Relaxed structures from a DFT study of these cases:
- a 2-atom Pd cluster on bare RuAl(110)
- a single Pd adatom on bare RuAl(110)
- a 3-atom Pd cluster on bare RuAl(110)
- a 4-atom Pd cluster on bare RuAl(110)
- a 5-atom Pd cluster on bare RuAl(110)
- a 6-atom Pd cluster on bare RuAl(110)

They can include metastable forms and reference structures, such as a clean host or a free molecule. Learned potentials proposed many of the starting structures, and made any amorphous part.

A slab (Al32Pd5Ru32), relaxed in RPBE with the first 32 atoms held:
69
Lattice="11.9071 0 0 -5.9535 8.4196 0 0 0 24.8" pbc="T T F"
Al 1.488 0 2
Al 4.465 0 2
Al 7.442 0 2
Al 10.419 0 2
Ru 0 2.105 2
Ru 2.977 2.105 2
Ru 5.954 2.105 2
Ru 8.93 2.105 2
Al -1.488 4.21 2
Al 1.488 4.21 2
Al 4.465 4.21 2
Al 7.442 4.21 2
Ru -2.977 6.315 2
Ru 0 6.315 2
Ru 2.977 6.315 2
Ru 5.954 6.315 2
Ru 0 0 4.105
Ru 2.977 0 4.105
Ru 5.954 0 4.105
Ru 8.93 0 4.105
Al -1.488 2.105 4.105
Al 1.488 2.105 4.105
Al 4.465 2.105 4.105
Al 7.442 2.105 4.105
Ru -2.977 4.21 4.105
Ru 0 4.21 4.105
Ru 2.977 4.21 4.105
Ru 5.954 4.21 4.105
Al -4.465 6.315 4.105
Al -1.488 6.315 4.105
Al 1.488 6.315 4.105
Al 4.465 6.315 4.105
Al 7.434 0.007 6.243
Al 10.427 0.007 6.243
Ru 2.977 2.107 6.248
Al -1.477 4.201 6.237
Al 1.49 4.21 6.222
Al 4.464 4.21 6.222
Al 7.431 4.202 6.237
Ru -2.977 6.304 6.237
Ru 2.977 6.321 6.239
Al 1.488 0.01 6.254
Al 4.466 0.01 6.255
Ru 0 2.107 6.256
Ru 5.954 2.107 6.256
Ru 8.931 2.106 6.276
Ru 0.005 6.317 6.25
Ru 5.949 6.317 6.25
Al -4.426 6.354 8.34
Al -1.527 6.355 8.341
Ru 2.976 0.058 8.402
Al -1.469 2.081 8.422
Al 1.451 2.103 8.391
Al 4.502 2.103 8.391
Al 7.423 2.081 8.421
Ru 0.022 4.218 8.412
Ru 2.976 4.171 8.358
Ru 5.931 4.218 8.412
Ru 8.931 4.203 8.434
Al 1.527 6.295 8.399
Al 4.426 6.295 8.399
Ru 0.017 8.396 8.424
Ru 2.976 8.409 8.379
Ru 5.937 8.395 8.424
Pd -0.108 6.176 10.328
Pd 6.063 6.176 10.329
Pd -2.976 6.074 10.407
Pd -1.519 3.578 10.524
Pd 7.472 3.576 10.524

A slab (Al32Pd5Ru32, net moment 2.7 μB), relaxed in r2SCAN+rVV10 with the first 32 atoms held:
69
Lattice="11.9071 0 0 -5.9535 8.4196 0 0 0 24.8" pbc="T T F"
Al 1.488 0 2
Al 4.465 0 2
Al 7.442 0 2
Al 10.419 0 2
Ru 0 2.105 2
Ru 2.977 2.105 2
Ru 5.954 2.105 2
Ru 8.93 2.105 2
Al -1.488 4.21 2
Al 1.488 4.21 2
Al 4.465 4.21 2
Al 7.442 4.21 2
Ru -2.977 6.315 2
Ru 0 6.315 2
Ru 2.977 6.315 2
Ru 5.954 6.315 2
Ru 0 0 4.105
Ru 2.977 0 4.105
Ru 5.954 0 4.105
Ru 8.93 0 4.105
Al -1.488 2.105 4.105
Al 1.488 2.105 4.105
Al 4.465 2.105 4.105
Al 7.442 2.105 4.105
Ru -2.977 4.21 4.105
Ru 0 4.21 4.105
Ru 2.977 4.21 4.105
Ru 5.954 4.21 4.105
Al -4.465 6.315 4.105
Al -1.488 6.315 4.105
Al 1.488 6.315 4.105
Al 4.465 6.315 4.105
Al 1.463 0.001 6.176
Al 4.49 0.001 6.176
Al 7.459 0.005 6.174
Al 10.402 0.005 6.173
Ru 0 2.105 6.21
Ru 2.977 2.087 6.21
Ru 5.954 2.105 6.21
Ru 8.93 2.123 6.21
Al -1.463 4.209 6.176
Al 1.505 4.205 6.173
Al 4.449 4.205 6.173
Al 7.417 4.209 6.176
Ru -2.977 6.315 6.222
Ru 0.018 6.315 6.207
Ru 2.977 6.315 6.192
Ru 5.935 6.315 6.207
Al -1.457 6.315 8.24
Al 7.41 6.315 8.24
Ru 5.995 0.03 8.323
Ru 11.866 0.03 8.323
Ru 2.977 0.083 8.291
Al 1.484 2.114 8.322
Al 4.469 2.114 8.322
Al 7.438 2.096 8.322
Al 10.423 2.096 8.322
Ru 8.93 4.128 8.291
Ru 0.041 4.18 8.323
Ru 2.976 4.211 8.291
Ru 5.913 4.18 8.323
Al 1.505 6.315 8.296
Al 4.449 6.314 8.296
Ru 2.977 8.418 8.291
Pd -1.569 4.945 10.264
Pd 7.523 4.945 10.264
Pd -4.385 7.685 10.264
Pd -1.569 7.685 10.264
Pd -2.976 6.315 12.064

A slab (Al32Pd5Ru32), relaxed in RPBE with the first 32 atoms held:
69
Lattice="11.9071 0 0 -5.9535 8.4196 0 0 0 24.8" pbc="T T F"
Al 1.488 0 2
Al 4.465 0 2
Al 7.442 0 2
Al 10.419 0 2
Ru 0 2.105 2
Ru 2.977 2.105 2
Ru 5.954 2.105 2
Ru 8.93 2.105 2
Al -1.488 4.21 2
Al 1.488 4.21 2
Al 4.465 4.21 2
Al 7.442 4.21 2
Ru -2.977 6.315 2
Ru 0 6.315 2
Ru 2.977 6.315 2
Ru 5.954 6.315 2
Ru 0 0 4.105
Ru 2.977 0 4.105
Ru 5.954 0 4.105
Ru 8.93 0 4.105
Al -1.488 2.105 4.105
Al 1.488 2.105 4.105
Al 4.465 2.105 4.105
Al 7.442 2.105 4.105
Ru -2.977 4.21 4.105
Ru 0 4.21 4.105
Ru 2.977 4.21 4.105
Ru 5.954 4.21 4.105
Al -4.465 6.315 4.105
Al -1.488 6.315 4.105
Al 1.488 6.315 4.105
Al 4.465 6.315 4.105
Al 7.457 0.006 6.219
Al 10.404 0.006 6.218
Al -1.47 4.211 6.232
Al 1.503 4.204 6.218
Al 4.451 4.204 6.218
Al 7.424 4.211 6.232
Ru 2.977 6.315 6.243
Al -4.483 8.419 6.232
Al -1.47 8.419 6.232
Ru 0 2.105 6.259
Ru 2.977 2.087 6.26
Ru 5.954 2.105 6.259
Ru 8.93 2.123 6.26
Ru -2.977 6.315 6.276
Ru 0.015 6.315 6.261
Ru 5.938 6.315 6.261
Ru 6 0.029 8.407
Ru 8.931 0.001 8.375
Ru 11.861 0.029 8.407
Ru 2.977 0.066 8.4
Al -1.486 2.106 8.445
Al 1.486 2.104 8.445
Al 4.467 2.105 8.445
Al 7.44 2.106 8.445
Ru 8.93 4.144 8.4
Ru 0.046 4.182 8.407
Ru 2.977 4.209 8.375
Ru 5.908 4.182 8.407
Al -1.461 6.315 8.388
Al 1.505 6.315 8.419
Al 4.449 6.315 8.419
Al 7.415 6.315 8.387
Pd -1.547 4.907 10.451
Pd 7.5 4.907 10.451
Pd -4.407 7.722 10.451
Pd -1.547 7.722 10.451
Pd -2.977 6.315 12.303

A slab (Al32Pd6Ru32), relaxed in PBEsol with the first 32 atoms held:
70
Lattice="11.9071 0 0 -5.9535 8.4196 0 0 0 24.8" pbc="T T F"
Al 1.488 0 2
Al 4.465 0 2
Al 7.442 0 2
Al 10.419 0 2
Ru 0 2.105 2
Ru 2.977 2.105 2
Ru 5.954 2.105 2
Ru 8.93 2.105 2
Al -1.488 4.21 2
Al 1.488 4.21 2
Al 4.465 4.21 2
Al 7.442 4.21 2
Ru -2.977 6.315 2
Ru 0 6.315 2
Ru 2.977 6.315 2
Ru 5.954 6.315 2
Ru 0 0 4.105
Ru 2.977 0 4.105
Ru 5.954 0 4.105
Ru 8.93 0 4.105
Al -1.488 2.105 4.105
Al 1.488 2.105 4.105
Al 4.465 2.105 4.105
Al 7.442 2.105 4.105
Ru -2.977 4.21 4.105
Ru 0 4.21 4.105
Ru 2.977 4.21 4.105
Ru 5.954 4.21 4.105
Al -4.465 6.315 4.105
Al -1.488 6.315 4.105
Al 1.488 6.315 4.105
Al 4.465 6.315 4.105
Al 1.487 0.014 6.195
Al 4.467 0.014 6.197
Al 7.428 0.004 6.184
Al 10.433 0.004 6.186
Ru 0.006 2.113 6.204
Ru 2.977 2.115 6.196
Ru 5.948 2.113 6.204
Ru 8.93 2.103 6.246
Al -1.473 4.2 6.192
Al 1.49 4.21 6.163
Al 4.464 4.21 6.161
Al 7.427 4.2 6.193
Ru -2.977 6.303 6.169
Ru 0.009 6.315 6.191
Ru 2.977 6.313 6.178
Ru 5.945 6.315 6.191
Ru 2.981 4.173 8.237
Al -4.421 6.335 8.206
Al -1.532 6.34 8.206
Ru 2.974 0.045 8.284
Ru 8.926 0.018 8.255
Al -1.389 2.126 8.33
Al 1.468 2.101 8.294
Al 4.486 2.094 8.294
Al 7.342 2.131 8.328
Ru 0.057 4.249 8.318
Ru 5.89 4.25 8.319
Ru 8.933 4.198 8.34
Al 1.559 6.323 8.281
Al 4.395 6.331 8.28
Ru 0.01 8.394 8.311
Ru 5.952 8.396 8.31
Pd -0.095 6.285 10.124
Pd 6.048 6.287 10.123
Pd 8.928 1.781 10.174
Pd -2.976 6.246 10.205
Pd -1.487 3.963 10.418
Pd 7.44 3.965 10.415

A slab (Al32Pd6Ru32), relaxed in PBEsol with the first 32 atoms held:
70
Lattice="11.9071 0 0 -5.9535 8.4196 0 0 0 24.8" pbc="T T F"
Al 1.488 0 2
Al 4.465 0 2
Al 7.442 0 2
Al 10.419 0 2
Ru 0 2.105 2
Ru 2.977 2.105 2
Ru 5.954 2.105 2
Ru 8.93 2.105 2
Al -1.488 4.21 2
Al 1.488 4.21 2
Al 4.465 4.21 2
Al 7.442 4.21 2
Ru -2.977 6.315 2
Ru 0 6.315 2
Ru 2.977 6.315 2
Ru 5.954 6.315 2
Ru 0 0 4.105
Ru 2.977 0 4.105
Ru 5.954 0 4.105
Ru 8.93 0 4.105
Al -1.488 2.105 4.105
Al 1.488 2.105 4.105
Al 4.465 2.105 4.105
Al 7.442 2.105 4.105
Ru -2.977 4.21 4.105
Ru 0 4.21 4.105
Ru 2.977 4.21 4.105
Ru 5.954 4.21 4.105
Al -4.465 6.315 4.105
Al -1.488 6.315 4.105
Al 1.488 6.315 4.105
Al 4.465 6.315 4.105
Al 1.489 0.006 6.104
Al -1.5 4.222 6.116
Al 4.477 4.223 6.116
Al 1.488 8.417 6.08
Ru -0.03 2.11 6.212
Ru 3.007 2.11 6.212
Ru 5.965 2.1 6.208
Ru 8.919 2.1 6.207
Al 1.488 4.211 6.224
Al 7.442 4.221 6.187
Ru -2.979 6.325 6.237
Ru 5.957 6.325 6.237
Al -1.473 8.414 6.191
Al 4.45 8.414 6.191
Ru 0.006 6.311 6.257
Ru 2.97 6.311 6.257
Al 1.488 2.233 8.202
Ru -2.872 4.224 8.244
Ru 5.848 4.223 8.244
Ru 0.128 0.028 8.259
Ru 2.85 0.027 8.259
Al 4.564 1.956 8.35
Al 10.319 1.957 8.349
Al 7.443 2.266 8.313
Ru -0.254 4.158 8.338
Ru 3.231 4.158 8.338
Ru 0.222 8.408 8.284
Ru 2.755 8.408 8.284
Al 1.488 6.111 8.37
Al 7.442 6.215 8.41
Al -1.494 6.427 8.36
Al 4.472 6.427 8.358
Pd 0.088 1.993 10.175
Pd 2.888 1.993 10.175
Pd 1.488 4.386 10.232
Pd -1.515 8.174 10.225
Pd 4.493 8.172 10.225
Pd -4.466 7.926 10.406

A slab (Al32Pd6Ru32), relaxed in PBEsol with the first 32 atoms held:
70
Lattice="11.9071 0 0 -5.9535 8.4196 0 0 0 24.8" pbc="T T F"
Al 1.488 0 2
Al 4.465 0 2
Al 7.442 0 2
Al 10.419 0 2
Ru 0 2.105 2
Ru 2.977 2.105 2
Ru 5.954 2.105 2
Ru 8.93 2.105 2
Al -1.488 4.21 2
Al 1.488 4.21 2
Al 4.465 4.21 2
Al 7.442 4.21 2
Ru -2.977 6.315 2
Ru 0 6.315 2
Ru 2.977 6.315 2
Ru 5.954 6.315 2
Ru 0 0 4.105
Ru 2.977 0 4.105
Ru 5.954 0 4.105
Ru 8.93 0 4.105
Al -1.488 2.105 4.105
Al 1.488 2.105 4.105
Al 4.465 2.105 4.105
Al 7.442 2.105 4.105
Ru -2.977 4.21 4.105
Ru 0 4.21 4.105
Ru 2.977 4.21 4.105
Ru 5.954 4.21 4.105
Al -4.465 6.315 4.105
Al -1.488 6.315 4.105
Al 1.488 6.315 4.105
Al 4.465 6.315 4.105
Al 4.446 0.001 6.18
Al 7.462 0.001 6.18
Ru 0 2.106 6.198
Ru 2.951 2.102 6.205
Ru 5.954 2.099 6.201
Ru 8.957 2.102 6.205
Al -1.467 4.215 6.158
Al 1.467 4.216 6.157
Al 4.431 4.204 6.163
Al 7.476 4.204 6.163
Ru -2.969 6.315 6.206
Ru 0 6.335 6.203
Ru 2.97 6.314 6.207
Ru 5.953 6.291 6.232
Al -4.484 8.413 6.189
Al 4.483 8.413 6.188
Al 4.455 2.177 8.229
Al 7.453 2.177 8.23
Ru 5.956 4.305 8.215
Ru 2.982 0.012 8.319
Ru 8.929 0.011 8.321
Al -1.451 2.07 8.322
Al 1.45 2.064 8.322
Ru -2.888 4.229 8.291
Ru 0.002 4.204 8.26
Ru 2.884 4.228 8.291
Al -4.363 6.335 8.348
Al -1.469 6.327 8.329
Al 1.47 6.328 8.329
Ru 0.001 8.372 8.286
Ru 5.95 8.366 8.308
Al 4.362 6.33 8.351
Pd 5.955 6.064 10.169
Pd 4.571 0.887 10.25
Pd 7.338 0.887 10.251
Pd 4.553 3.627 10.263
Pd 7.353 3.627 10.265
Pd 5.953 2.265 12.045

A slab (Al32Pd6Ru32, net moment 2.8 μB), relaxed in r2SCAN+rVV10 with the first 32 atoms held:
70
Lattice="11.9071 0 0 -5.9535 8.4196 0 0 0 24.8" pbc="T T F"
Al 1.488 0 2
Al 4.465 0 2
Al 7.442 0 2
Al 10.419 0 2
Ru 0 2.105 2
Ru 2.977 2.105 2
Ru 5.954 2.105 2
Ru 8.93 2.105 2
Al -1.488 4.21 2
Al 1.488 4.21 2
Al 4.465 4.21 2
Al 7.442 4.21 2
Ru -2.977 6.315 2
Ru 0 6.315 2
Ru 2.977 6.315 2
Ru 5.954 6.315 2
Ru 0 0 4.105
Ru 2.977 0 4.105
Ru 5.954 0 4.105
Ru 8.93 0 4.105
Al -1.488 2.105 4.105
Al 1.488 2.105 4.105
Al 4.465 2.105 4.105
Al 7.442 2.105 4.105
Ru -2.977 4.21 4.105
Ru 0 4.21 4.105
Ru 2.977 4.21 4.105
Ru 5.954 4.21 4.105
Al -4.465 6.315 4.105
Al -1.488 6.315 4.105
Al 1.488 6.315 4.105
Al 4.465 6.315 4.105
Al 1.489 0.003 6.114
Al 7.442 0 6.083
Al -1.5 4.222 6.121
Al 4.477 4.222 6.121
Ru -0.026 2.11 6.218
Ru 3.003 2.11 6.218
Ru 5.963 2.101 6.211
Ru 8.921 2.101 6.211
Al 1.488 4.211 6.221
Al 7.442 4.22 6.191
Ru -2.978 6.321 6.237
Ru 5.955 6.321 6.236
Al -1.475 8.414 6.188
Al 4.452 8.414 6.188
Ru 0.007 6.314 6.257
Ru 2.97 6.314 6.257
Al 1.488 2.223 8.205
Ru 0.114 0.024 8.286
Ru 2.863 0.023 8.287
Al 4.559 1.957 8.334
Al 10.325 1.958 8.334
Al 7.442 2.27 8.298
Ru -2.871 4.225 8.274
Ru 5.848 4.225 8.274
Al -1.491 6.431 8.34
Al 4.468 6.431 8.339
Ru 0.221 8.413 8.307
Ru 2.756 8.413 8.307
Ru -0.245 4.16 8.357
Ru 3.222 4.16 8.357
Al 1.488 6.111 8.352
Al 7.442 6.221 8.387
Pd 0.077 1.997 10.189
Pd 2.899 1.997 10.189
Pd 1.489 4.422 10.269
Pd -1.499 8.148 10.261
Pd 4.476 8.146 10.26
Pd -4.465 7.893 10.432

A slab (Al32Pd6Ru32), relaxed in RPBE with the first 32 atoms held:
70
Lattice="11.9071 0 0 -5.9535 8.4196 0 0 0 24.8" pbc="T T F"
Al 1.488 0 2
Al 4.465 0 2
Al 7.442 0 2
Al 10.419 0 2
Ru 0 2.105 2
Ru 2.977 2.105 2
Ru 5.954 2.105 2
Ru 8.93 2.105 2
Al -1.488 4.21 2
Al 1.488 4.21 2
Al 4.465 4.21 2
Al 7.442 4.21 2
Ru -2.977 6.315 2
Ru 0 6.315 2
Ru 2.977 6.315 2
Ru 5.954 6.315 2
Ru 0 0 4.105
Ru 2.977 0 4.105
Ru 5.954 0 4.105
Ru 8.93 0 4.105
Al -1.488 2.105 4.105
Al 1.488 2.105 4.105
Al 4.465 2.105 4.105
Al 7.442 2.105 4.105
Ru -2.977 4.21 4.105
Ru 0 4.21 4.105
Ru 2.977 4.21 4.105
Ru 5.954 4.21 4.105
Al -4.465 6.315 4.105
Al -1.488 6.315 4.105
Al 1.488 6.315 4.105
Al 4.465 6.315 4.105
Al 7.442 0.001 6.137
Al 1.488 0.002 6.188
Al -1.489 4.219 6.181
Al 4.466 4.219 6.181
Al 7.442 4.216 6.235
Al -1.485 8.416 6.244
Al 4.462 8.416 6.244
Ru -0.018 2.107 6.267
Ru 2.995 2.107 6.267
Ru 5.958 2.101 6.254
Ru 8.926 2.101 6.254
Al 1.488 4.209 6.275
Ru -2.978 6.319 6.281
Ru 0.006 6.317 6.294
Ru 2.971 6.317 6.294
Ru 5.955 6.319 6.281
Al 1.488 2.197 8.339
Ru 0.088 0.012 8.414
Ru 2.889 0.012 8.414
Ru 6.147 0.001 8.392
Ru 8.738 0.001 8.392
Al 4.541 1.982 8.44
Al 10.343 1.982 8.44
Al 7.442 2.249 8.4
Ru -2.879 4.216 8.354
Ru 5.856 4.216 8.354
Al -1.484 6.409 8.442
Al 4.46 6.409 8.442
Ru -0.183 4.175 8.458
Ru 3.16 4.175 8.458
Al 1.489 6.146 8.453
Al 7.442 6.223 8.489
Pd 0.049 2.014 10.375
Pd 2.928 2.014 10.375
Pd -1.468 8.062 10.445
Pd 4.445 8.062 10.446
Pd 1.489 4.543 10.486
Pd -4.465 7.807 10.594

A slab (Al32Pd6Ru32, net moment 2.6 μB), relaxed in r2SCAN+rVV10 with the first 32 atoms held:
70
Lattice="11.9071 0 0 -5.9535 8.4196 0 0 0 24.8" pbc="T T F"
Al 1.488 0 2
Al 4.465 0 2
Al 7.442 0 2
Al 10.419 0 2
Ru 0 2.105 2
Ru 2.977 2.105 2
Ru 5.954 2.105 2
Ru 8.93 2.105 2
Al -1.488 4.21 2
Al 1.488 4.21 2
Al 4.465 4.21 2
Al 7.442 4.21 2
Ru -2.977 6.315 2
Ru 0 6.315 2
Ru 2.977 6.315 2
Ru 5.954 6.315 2
Ru 0 0 4.105
Ru 2.977 0 4.105
Ru 5.954 0 4.105
Ru 8.93 0 4.105
Al -1.488 2.105 4.105
Al 1.488 2.105 4.105
Al 4.465 2.105 4.105
Al 7.442 2.105 4.105
Ru -2.977 4.21 4.105
Ru 0 4.21 4.105
Ru 2.977 4.21 4.105
Ru 5.954 4.21 4.105
Al -4.465 6.315 4.105
Al -1.488 6.315 4.105
Al 1.488 6.315 4.105
Al 4.465 6.315 4.105
Al 4.444 0 6.184
Al 7.463 -0.001 6.184
Ru 0 2.109 6.198
Ru 2.954 2.103 6.21
Ru 5.954 2.096 6.211
Ru 8.953 2.102 6.21
Al -1.468 4.216 6.163
Al 1.467 4.216 6.162
Al 4.433 4.203 6.166
Al 7.475 4.203 6.166
Ru -2.972 6.315 6.21
Ru 0 6.334 6.205
Ru 2.972 6.314 6.21
Ru 5.953 6.291 6.237
Al -4.485 8.415 6.192
Al 4.484 8.415 6.191
Al 4.452 2.177 8.224
Al 7.456 2.176 8.224
Ru 5.955 4.299 8.241
Ru 2.977 0.01 8.344
Ru 8.933 0.011 8.345
Al -1.449 2.071 8.3
Al 1.448 2.066 8.301
Ru -2.888 4.231 8.316
Ru 0.002 4.206 8.291
Ru 2.885 4.23 8.316
Al -4.369 6.335 8.333
Al -1.47 6.327 8.307
Al 1.471 6.329 8.307
Al 4.368 6.332 8.335
Ru 0 8.374 8.312
Ru 5.951 8.371 8.332
Pd 5.955 6.08 10.184
Pd 4.562 0.891 10.269
Pd 7.346 0.89 10.269
Pd 4.545 3.629 10.284
Pd 7.361 3.629 10.286
Pd 5.953 2.269 12.086

A slab (Al32Pd6Ru32), relaxed in RPBE with the first 32 atoms held:
70
Lattice="11.9071 0 0 -5.9535 8.4196 0 0 0 24.8" pbc="T T F"
Al 1.488 0 2
Al 4.465 0 2
Al 7.442 0 2
Al 10.419 0 2
Ru 0 2.105 2
Ru 2.977 2.105 2
Ru 5.954 2.105 2
Ru 8.93 2.105 2
Al -1.488 4.21 2
Al 1.488 4.21 2
Al 4.465 4.21 2
Al 7.442 4.21 2
Ru -2.977 6.315 2
Ru 0 6.315 2
Ru 2.977 6.315 2
Ru 5.954 6.315 2
Ru 0 0 4.105
Ru 2.977 0 4.105
Ru 5.954 0 4.105
Ru 8.93 0 4.105
Al -1.488 2.105 4.105
Al 1.488 2.105 4.105
Al 4.465 2.105 4.105
Al 7.442 2.105 4.105
Ru -2.977 4.21 4.105
Ru 0 4.21 4.105
Ru 2.977 4.21 4.105
Ru 5.954 4.21 4.105
Al -4.465 6.315 4.105
Al -1.488 6.315 4.105
Al 1.488 6.315 4.105
Al 4.465 6.315 4.105
Al 4.447 0.001 6.237
Al 7.46 0 6.237
Ru 0 2.109 6.244
Al -1.471 4.217 6.21
Al 1.471 4.217 6.21
Al 4.444 4.202 6.228
Al 7.463 4.202 6.228
Al -4.484 8.416 6.236
Al 4.484 8.416 6.235
Ru 2.959 2.104 6.261
Ru 5.954 2.098 6.271
Ru 8.948 2.104 6.261
Ru -2.975 6.314 6.255
Ru 0 6.334 6.25
Ru 2.975 6.314 6.255
Ru 5.953 6.293 6.279
Ru 2.962 0.004 8.426
Ru 8.947 0.005 8.426
Al -1.45 2.077 8.413
Al 1.45 2.074 8.413
Al 4.451 2.16 8.372
Al 7.457 2.159 8.372
Ru -2.89 4.227 8.401
Ru 0.001 4.209 8.373
Ru 2.889 4.227 8.401
Ru 5.954 4.281 8.376
Al -4.384 6.324 8.443
Al -1.474 6.329 8.416
Al 1.474 6.331 8.416
Al 4.384 6.322 8.444
Ru 0 8.379 8.413
Ru 5.952 8.385 8.411
Pd 5.954 6.133 10.361
Pd 4.534 0.834 10.458
Pd 7.374 0.833 10.457
Pd 4.52 3.621 10.479
Pd 7.387 3.62 10.479
Pd 5.954 2.227 12.34
